DFT results

| Compound | Case | Functional | Remark | Mean absolute ⁶⁷Zn quadrupolar coupling constant C_Q over 7 sites where that atom is Zn [MHz] | Lower end of the range of ⁶⁷Zn C_Q magnitudes across 7 sites occupied by zinc [MHz] | max abs(C_Q) of ⁶⁷Zn over 7 sites where the atom is Zn [MHz] | Standard deviation (1σ) of the magnitude of the ⁶⁷Zn quadrupolar coupling constant C_Q over 7 Zn sites [MHz] |
|---|---|---|---|---|---|---|---|
| amorphous In-Zn oxide (In:Zn = 2:1) | nearest metal to an H on metal at an O vacancy holding one H (charge +1) | DFT (r2SCAN) | such values missed their lab check; a learned potential made the glass; some sites include a lasting rearrangement of the glass | 24.8 | 15.6 | 34.9 | 7.5 |